Computed values

## dried amorphous SiO2, with strained, exposed Si and 1.4 free OH per nm², C atom (in C3H8N; bonded to 3 H and N) of reacted Zr(NEtMe)4 (split into C9H24N3Zr (on O and Si) and C3H8N (on Si)), coverage 0.69 per nm²
HSE06 ΔSCF on r2SCAN+rVV10 geometries results
remark: not checked against measurements; one small patch, and a learned potential made the glass; the surface is metastable, as it has a lower form; other products may be lower
ΔEB C 1s relative to Zr(NEtMe)4 in the gas phase, C with 3 H and N neighbours, averaged over 4 atoms: -0.40 eV

## H3PO4-mediated Si–N bond scission in the SiCN model cluster SiF3-NHCH3 in water, 3 further explicit waters, etchant at 1 mol/L, associative path
r2SCAN-D4/SMD//B3LYP-D4 results
remark: this method missed its lab check
free energy ΔG of the fourth reaction intermediate referenced to infinitely separated reactants (adduct, 25 °C): -70.9 kJ mol⁻¹
free energy of TS5 (Si-N bond breaking) at 25 °C with respect to the separated reactants: -6.9 kJ mol⁻¹
G(product complex) − G(separated reactants) at 25 °C: -100.1 kJ mol⁻¹

## (111)Si/SiO2 structure, O atom (bonded to 1 H at 0.96 Å and 1 Si at 1.61 Å with an angle of 115°; 3.1 Å from the defect's centre; 4.5 Å into the amorphous SiO2 from the interface) at a Si dangling bond (backed by two O and one Si) with added F (charge 0; 1.6 Å into the amorphous SiO2 from the interface) in a stack
PBEsol ΔSCF on HSE06 geometries results
remark: atoms' shifts narrowly missed their lab check; one small model of the interface
O 1s core-electron binding energy shift (ΔCEBE), zeroed at the interior average of the amorphous SiO2 film without the defect: -0.11 eV
initial-state contribution to the O 1s core-level shift relative to the mean line position inside defect-free amorphous SiO2: -0.35 eV
screening contribution to the O 1s binding-energy shift with respect to the average inside the a-SiO2 without the defect: 0.24 eV

## Pt(111)/w-Al0.67Sc0.33N(0001)/Pt(111) capacitor in short circuit, 8 cation planes thick, ordered alloy with zigzag chains of the rarer cation, fcc Pt strained to fit the film, abrupt single-domain model, with Ga in place of all the outermost cations at its top interface, polarized toward the top interface
PBEsol on r2SCAN+rVV10 geometries results
remark: not checked against measurements
shift in the top-electrode electron injection barrier, referenced to the stoichiometric interface: 0.04 eV

## AlN(0001), with OH on three in four of the top Al atoms and H2O on the rest, recoil ejection of N from the surface, kick along the outward normal to the N atom, which has 4 N-Al bonds to the surface and lies 2.87 Å below the highest atom, 1.00 nm² cell at 0 K, one trajectory after a recoil of 16.32 eV
r2SCAN molecular dynamics results
potential energy change at 41.99 fs: 12.31 eV
potential energy change at 52.49 fs: 12.69 eV
potential energy change at 62.86 fs: 13.19 eV
potential energy change at 74.76 fs: 13.66 eV
potential energy change at 85.64 fs: 13.52 eV

## diamond cubic Si (Fd-3m), In on Si's site next to interstitial Ni, net spin 1 μB at charge 0 and 0 μB at charge -1, in a metastable form at charge -1
HSE06 results
remark: such values missed their lab check
PL FWHM (0 K, electron capture, initial charge 0): 0.10 eV
emission FWHM at 0 K for hole capture in charge state -1: 0.10 eV

## MFM capacitor at V = 0 (film: Pca21 Hf0.5Zr0.5O2 (001), both electrodes: TaN (111) with Ta termination), 8 cation planes thick, ordered alloy, rock-salt TaN strained to fit the film, abrupt single-domain model, polarization counted from cubic fluorite, with 1/2 O added for each outermost cation at its top interface, polarized toward the top interface, at the interface that the polarization points away from
r2SCAN+rVV10 results
remark: not checked against measurements; an electrode reconstructed
areal density of contacts between hafnium in the film and tantalum in the electrode: 13.9 per nm²
shortest Hf(film)–Ta(electrode) distance: 2.95 Å
⟨d⟩ of Hf(film)–Ta(electrode) contacts: 3.53 Å

## In-Zn-O in the amorphous phase (In:Zn at. ratio 5:1), In atom (neighbours O at 2.02, 2.05, 2.11, 2.22 and 2.23 Å; nearest metal In at 3.26 Å; 2.85 Å from the defect) at interstitial H (charge +1; as a hydroxyl; nearest metals In at 2.6 Å, In at 2.8 Å, In at 2.9 Å, In at 2.9 Å and In at 3.1 Å)
r2SCAN ΔSCF results
remark: not checked against measurements; a learned potential made the glass; without the cell's charged background, about 0.2 eV higher per unit of positive charge
In 3d core-level binding energy shift relative to the In average in the defect-free film: 0.29 eV

## Ta2O5 glass, one triplet O2 molecule, at one cell's bottleneck, in a ring of 6 Ta and 6 O atoms, centred 1.67 Å from the nearest atom of the undisturbed glass, closest contact O to O 2.32 Å
r2SCAN on r2SCAN+rVV10 geometries results
remark: not checked against measurements; a learned potential made the glass; bonds of the glass change; the search can miss sites where the gas takes an electron or reacts
permeation barrier (highest point on the lowest-barrier path through the glass, relative to the free gas): 2.33 eV
Ea for diffusion (highest transition state on the easiest route through the glass vs. the most stable site): 2.06 eV

## amorphous Hf2Si2O5N2, one He atom, at one cell's lowest site, centred 2.55 Å from the nearest atom of the undisturbed glass, closest contact He to O 2.59 Å
r2SCAN+rVV10 results
remark: not checked against measurements; a learned potential made the glass; a structure isn't fully relaxed
solution energy (relative to the free gas, negative if bound): 0.06 eV
zero-point energy correction to the solution energy: 0.04 eV

## AlH2(CH3) adsorbed on the Al/Cu-terminated (001) surface of η2-CuAl, indexed with b < c < a
rev-vdW-DF2 results
remark: this method missed its lab check
adsorbate binding energy (negative = attractive): -2.22 eV
formation energy relative to Al(s), CH4(g) and H2(g): -0.64 eV

## Ti5Si3 (P63/mcm, No. 193), migration of the Os interstitial
PBEsol on r2SCAN geometries results
remark: not checked against measurements; a lower, disordered structure isn't counted
Em along [001]: 0.09 eV
Em (3D): 2.99 eV
solution energy at the highest saddle point, relative to bulk Os: 1.91 eV